crystal	space group	functional	ΔHf [eV atom⁻¹]
NaSmSe₂	R3̄m, no. 166	PBEsol	-1.54